Task: estimate the r²SCAN result for triclinic PbBiFeS4 [P-1].
Answer: volume 25.6 Å³ per atom

Task: estimate the r²SCAN result for Cs2RbCrO4 [P21] (species: O2, start: crystal) (remark: the crystal is unstable).
Answer: energy to give off O2 7.25 eV per molecule

Q: What does r²SCAN give for rhombohedral NaEuAu3P2 [R-3m]?
A: The largest atomic moment is 6.86 μB, the magnetisation is 0.48 T, the size of the spin polarisation at Fermi level is 93 % and the lead of parallel spins over the best other order is 5 meV per magnetic atom.

Task: estimate the r²SCAN result for ScRhPt2 [P4/mmm].
Answer: energy of formation -0.98 eV per atom